DFT results

Formula  Symmetry  Case  Functional  Remark  Result
the aqueous cleavage of the Ti-N bond of TiF3-NHTi(OH)3 (a cluster model of the oxidised surface of a nitride of Ti) by HF with H3O⁺  -  3 further explicit waters, etchant at 1 mol/L, its parts already together, a path on which the metal first binds the new group  ωB97M-V/SMD//B3LYP-D4  this method missed its lab check; the metal has fewer neighbors than in many solids, so may react far more easily than its film; the metal may hold too few waters; ωB97M-V's barriers on metals are below measured ones; forms with a further bridge, which can be much lower, were left out  Δ‡G at 25 °C (greatest increase from the reactants or any preceding local minimum) 45.8 kJ mol⁻¹; log₁₀(k_TST/s⁻¹) per bond (25 °C, [preassociated etchant] = 1 M) 4.8
(210) surface of Pbca ZrO2  -  long axis along a, Δμ_H2O = -1.0 eV relative to an isolated molecule's energy at 0 K, lowest-energy termination  r2SCAN+rVV10  this method missed its lab check  surface energy γ 1.01 J/m²
Al8SbAs7  F-43m, #216  Ru-on-Al substitution, ordered-alloy host, Wyckoff position 16e, coordinated by 3 As and 1 Sb (mean bond length 2.49 Å)  r2SCAN with HSE06 band edges  less sure for a partly filled d or f shell  E(+1/0) - E_VBM 0.90 eV; donor ionization energy (+1/0) 0.76 eV; acceptor ionization energy (0/-1) 1.43 eV; E_CBM - E(0/-1) 0.23 eV
ClF3-adsorbed slab of hydroxylated β-Ga2O3(010) with 5.8 terminal OH and 5.8 bridging OH per nm²  -  coverage 0.73 per nm², reacted: split into F2Cl (on O) and F (on Ga), 1 Cl-F bond opened  RPBE-D3//r2SCAN+rVV10  not checked against measurements; other products may be lower  energy of reactive adsorption from the gas phase, negative for exothermic adsorption -1.92 eV
aluminum nitride (AlN)  -  defect pair of a Zr-on-Al substitution and an Y-on-Al substitution, charge -1, spin 1, about Cs symmetry, nucleus: Al with 4 N at 1.86 to 1.94 Å, 3.31 Å from the atom with the most spin  HSE06  sensitive to the k-mesh; the isotropic part lacks core polarization  smallest-magnitude principal component of A(²⁷Al) 4.18 MHz; intermediate-magnitude principal value of the ²⁷Al hyperfine tensor 4.50 MHz; largest-magnitude principal component of A(²⁷Al) 5.30 MHz
As dangling bond (backed by one Al, one Ga and one In) with added NH2 near the interface of Al2O3 on As-terminated In0.5Ga0.5As(001)  -  1.1 Å deep in In0.5Ga0.5As, interface 1, top As-terminated In0.5Ga0.5As(001)/Al2O3 interface  HISS  one site in one model; the site was built around H, so may be tight; a lower structure may be missing; the passivant also bonds to other atoms; not checked against measurements  ΔE of passivation with N2 and H2 molecular references at E_F = E_midgap(In0.5Ga0.5As), negative = exothermic -1.23 eV; ΔE_r of passivation by NH3 releasing 1/2 H2 (ΔE_r < 0 exothermic), E_F = midgap of In0.5Ga0.5As 0.00 eV
zinc-blende CdTe  F-43m  Ru on Cd's site, net spin 1 μB at charge +1 and 2 μB at charge 0, in a metastable form at charge 0  HISS  a lower electronic state was found; such barriers missed their lab check, and real ones can be far lower  non-radiative electron-capture barrier by Marcus theory, starting from charge state +1 0.81 eV; Marcus activation energy for hole capture by the defect in charge state 0 0.01 eV
magnesium oxide (MgO)  -  defect pair of an O-site vacancy and a Sc-on-Mg substitution, charge 0, spin 1/2, about C2v symmetry, nucleus: O with 5 Mg at 2.03 to 2.14 Å and 1 Sc at 2.21 Å, 2.21 Å from the atom with the most spin, mean of 2 alike  HSE06  -  l = 1 component of the spin population in the atom's PAW sphere 0.018 electrons
interstitial O2 in a-InGaZnO with In:Ga:Zn = 2:1:3  -  averaged over void-adjacent sites  r²SCAN  a learned potential made the glass; not checked against measurements, and a related check on crystals missed  E_CBM - E(0/-2) 0.39 eV; E_CBM - E(0/-1) 0.38 eV
Ru  P63/mmc  cleavage through a sheet of Au on Ru sites in the (0001) plane, 3.95 Au per nm² or 1 per 4 primitive cells of the plane, neutral cell, cut between atomic planes 2.13 Å apart  RPBE on rescaled r2SCAN geometries  the same calculation in r2SCAN missed its lab check  change in relaxed cleavage energy per gold atom (energy of segregation from the crystal to the cleaved surface, negative means embrittlement) -1.67 eV; relative change in relaxed work of separation with respect to the pure crystal -21.3 %
2H-WS2  P63/mmc  Ti on W's site, net spin 1 μB at charge -1 and 0 μB at charge -2  HISS  an unsure charge correction  generalized coordinate change ΔQ, charge states -1/-2 0.70 amu^½ Å; maximum atomic displacement between charge states -1 and -2 0.02 angstrom
bare Mo(110) slab  -  Mo atom (bonded to 4 N, and to 2 Mo of the surface) of intact adsorbed Mo(NtBu)2(NMe2)2, at a coverage of 0.65/nm²  r2SCAN+rVV10  at best metastable, as a reacted form is lower  shortest Mo–N bond length 2.07 angstrom; length of the longest molybdenum–nitrogen bond 2.19 angstrom; Mo–Mo bond length to the surface 2.65 angstrom; Δz above the uppermost heavy atom of the adsorbate-free surface 2.2 angstrom
Ge  -  Mn in an interstitial position, at the measured lattice, charge +2, spin 5/2, about Td symmetry, nucleus: Ge with 4 Ge at 2.45 to 2.53 Å and 1 Mn at 2.88 Å, 2.88 Å from the atom with the most spin, mean of 6 alike  DD-PBE0 on HSE06 geometries  -  spin density integrated over the atom's Voronoi cell 0.036 electrons
AlH2(Cp)* → AlH2* + (Cp)* on Al/Rh-terminated RhAl(110)  -  -  optB88-vdW//rev-vdW-DF2  the same calculation in rev-vdW-DF2 missed its lab check; an adsorbate's ring lies on the surface, and has nearly left its metal  forward activation barrier from the adsorbed reactant 0.29 eV
clean monoclinic HfO2(001) surface  -  Mo atom (bonded to 6 C) of intact adsorbed Mo(CO)6, at a coverage of 0.95/nm²  r2SCAN+rVV10  the surface is metastable, as it has a lower form; a bond of the surface opens  shortest Mo–C bond length 1.93 angstrom; length of the longest molybdenum–carbon bond 2.19 angstrom; Δz above the uppermost heavy atom of the adsorbate-free surface 3.0 angstrom
bare AlSb(110) surface  -  reaction SiH4(g) → SiH3* + H* (dissociative adsorption; SiH3 goes to the Sb atom and H to the Al atom) at two bonded surface atoms (bare Al and bare Sb), periodic surface cell, 1.61 nm²  r2SCAN+rVV10  this method missed its lab check on barriers  activation energy from the adsorbed state 1.07 eV; apparent barrier referenced to separated reactants 0.67 eV; reverse barrier 1.27 eV; overall energy barrier (largest rise from any state to a later one) 1.07 eV
gas-phase abstraction by OH from Ni(tmeda)Cl2, giving Ni(CH3N(CH2)CH2CH2N(CH3)CH3)Cl2 and H2O  -  tmeda: tetramethylethylenediamine  ωB97M-V//ωB97X-D3(BJ)  this method missed its lab check on transition metals' reaction enthalpies; spin-contaminated  enthalpy of reaction at 298 K -134.4 kJ mol⁻¹; free enthalpy of reaction Δ_rG at 100 °C and 1 bar -136.4 kJ mol⁻¹; free enthalpy of reaction Δ_rG at 200 °C and 1 bar -136.9 kJ mol⁻¹; free enthalpy of reaction Δ_rG at 300 °C and 1 bar -137.3 kJ mol⁻¹; free enthalpy of reaction Δ_rG at 400 °C and 1 bar -137.6 kJ mol⁻¹
non-crystalline In-Zn oxide of metal composition In:Zn = 1:1  -  Zn atom (bonded to 5 O; 3.34 Å from the defect) at interstitial H (charge -1; as a hydroxyl; nearest metals Zn at 2.3 Å, Zn at 2.5 Å, In at 2.8 Å, Zn at 3.3 Å and In at 3.3 Å)  r²SCAN  such values missed their lab check; a learned potential made the glass; it may ionize in a larger cell; metals trap two of the electrons, and in HSE06 such forms are almost never as stable as charge +1  electric quadrupole interaction constant C_Q(⁶⁷Zn) 19.3 MHz; asymmetry parameter η of the electric field gradient tensor 0.20
hydroxylated α-cristobalite SiO2(101) (single silanols, 4.9 OH/nm²)  -  C atom (bonded to 3 H and C; one of 3 alike) of intact adsorbed Y(EtCp)3, at a coverage of 0.61/nm²  PBEsol ΔSCF on r2SCAN+rVV10 geometries  its lab check passed, but had no case like this  BE(C 1s) relative to E_vac of the surface prior to adsorption (single-line experimental calibration) 289.89 eV
transition structure for formation of BBr2Cl and TiBrCl3 via gas-phase ligand exchange of BBr3 with TiCl4  -  elementary reaction 2 of 2 in the spin-singlet route  ωB97X-D3(BJ)  -  d(B–Br) for the bond broken by the reaction 2.44 angstrom; B–Br Mayer BO (bond cleaved in the reaction) 0.45; d(Ti–Cl) for the bond broken by the reaction 2.70 angstrom; Ti–Cl Mayer BO (bond cleaved in the reaction) 0.37; boron–chlorine distance for the bond that the reaction forms 1.82 angstrom; Mayer bond order (MBO) of the B–Cl bond created during the reaction 1.03
gallium phosphide (GaP)  -  defect pair of a Ga-site vacancy and a Si-on-Ga substitution, charge state 0, S = 1, approximately Cs symmetry  r2SCAN on HSE06 geometries  such values missed their lab check; not corrected for spin contamination  spin-spin contribution to the zero-field splitting D -894 MHz; magnitude of the spin-spin contribution to the fine-structure parameter E 179 MHz
C  Fd-3m, #227  substitutional Li impurity, net magnetization 2 μB (q = -1), 1 μB (q = -2)  HISS  this method missed its lab check  E(-1/-2) - E_VBM 3.68 eV; E_CBM - E(-1/-2) 2.34 eV
Y2Si2O7 in the amorphous state  -  one triplet O2 molecule, at one cell's bottleneck, in a ring of 2 Y, 3 Si and 5 O atoms, centred 1.61 Å from the nearest atom of the undisturbed glass, closest contact O to O 2.32 Å  r2SCAN on r2SCAN+rVV10 geometries  not checked against measurements; a learned potential made the glass; bonds of the glass change; the search can miss sites where the gas takes an electron or reacts; a lower path may be missing  permeation barrier (highest point on the lowest-barrier path through the glass, relative to the free gas) 3.40 eV; E_a for diffusion (highest transition state on the easiest route through the glass vs. the most stable site) 3.09 eV
bixbyite In2O3  Ia-3  interstitial Na, charge +1, no free-carrier scattering, 1e20 defects/cm³  HSE06 (partly with r2SCAN force constants) + T-matrix and Boltzmann transport  the same calculation in r2SCAN missed its lab check on dopants that give free carriers; the defect's scattering is probably a little low  lattice thermal conductivity κ_L at room temperature with the defect modeled as a massless force-constant perturbation 11.7 W m⁻¹ K⁻¹
clean (110) surface of InP  -  reaction Sb(CH3)3(g) → Sb(CH3)2* + CH3* (dissociative adsorption; Sb(CH3)2 goes to the P atom and CH3 to the In atom) at two bonded surface atoms (bare In and bare P), slab area 1.47 nm² per cell  r2SCAN+rVV10  its k-points omit Γ, so the gap may be too wide  ε_HOMO of the starting slab relative to the vacuum level -5.61 eV; lowest unoccupied eigenvalue of the slab prior to the step (E_vac = 0) -3.66 eV
GaN (P63mc) with Cl on 2.78% of the N sites (1.2×10²¹ cm⁻³)  -  periodic array of neutral dopants, at the undoped r2SCAN lattice, no spin-orbit coupling  TASK on r2SCAN geometries  the same calculation in HSE06 missed its lab check  calculated doping-induced band gap change between the host-like band edges -0.098 eV
initially clean Nb(110) after adsorption of 26.1 F atoms per nm²  -  0.92 nm^2 surface supercell  r2SCAN+rVV10  a rebuilt layer, which a real surface needn't reach  average Bader charge before modification on lifted surface Nb bonded to 6 added F -0.10 e; mean net Bader charge after modification, lifted surface Nb atoms bonded to 6 added F atoms 3.12 e
InAs  F-43m  in biaxial tension in (100), equal strains in the plane, free along its normal  GGA-PBEsol  -  mean in-plane Cauchy stress at a biaxial strain of 0.8% 0.57 GPa; mean in-plane Cauchy stress at a biaxial strain of 2% 1.38 GPa; mean in-plane Cauchy stress at a biaxial strain of 4% 2.58 GPa; mean in-plane Cauchy stress at a biaxial strain of 6% 3.60 GPa; mean in-plane Cauchy stress at a biaxial strain of 8% 4.50 GPa; mean in-plane Cauchy stress at a biaxial strain of 10% 5.26 GPa
the aqueous cleavage of the Ge-Ge bond of Ge(OH)F2-GeH3 (a cluster model of germanium) by F⁻  -  3 further explicit waters, etchant at 1 mol/L, associative path  ωB97M-V/SMD//B3LYP-D4  this method missed its lab check; B3LYP-D4 and ωB97M-V disagree, so the saddle may be misplaced; ωB97M-V's barriers for Ge and SiGe are far above those from measured etch rates  Δ‡G at 25 °C (greatest increase from the reactants or any preceding local minimum) 139.5 kJ mol⁻¹; log10 of the Eyring rate constant per bond (s⁻¹) at 25 °C and 1 M etchant -11.7; Eyring log(k_2/M⁻¹ s⁻¹) per bond at 25 °C and infinite dilution -11.7
InGaZnO4 (amorphous, low density, 5.24 g/cm³)  -  O atom (neighbours Ga at 1.80 Å (which has 4 O), Zn at 1.92 Å (4 O), Zn at 1.92 Å (4 O)), pristine, quenched model 8, 1 eV broadening, energies calibrated against the measured ZnO peak  r2SCAN with a full core hole  such values missed their lab check; a learned potential made the glass  oxygen K-edge photoabsorption onset (defined by σ reaching 0.25 Mb) 532.22 eV; O K-edge absorption centroid position in the 528–548 eV window 538.84 eV; O K-edge XANES peak energy (peak 1 of 4) 533.7 eV; O K-edge XAS peak position (peak 2 of 4) 535.9 eV; O K-edge absorption peak energy (3rd of 4 peaks) 539.3 eV; location of the 4th of 4 maxima in the O K-edge absorption cross-section 542.2 eV
gaseous Sc(allyl)3  -  name: tris(allyl)scandium  ωB97M-V without VV10//ωB97X-D3(BJ)  not checked against measurements  mean static electronic polarisability 21.7 Å³
Zn2SiO4 in the amorphous state  -  reaction Zn-O + H2 → Zn-H + H-O of one molecule with one Zn-O bond, one representative 2.07 Å Zn–O bond, attacked Zn bonded to 5 O, leaving O bonded to 1 Si and 3 Zn at 96°, 117° and 121° to the bond, product state  r2SCAN+rVV10  a learned potential made the glass; other bonds change too; reducing the cations instead may be far more favourable  distance between the attacked Zn and the leaving O 2.58 angstrom; Zn···H separation of the attacked centre and the guest molecule's attacking atom 1.69 angstrom; H(attacking)–H(transferred) distance 3.30 angstrom; d(O_leaving–H_transferred) 0.99 angstrom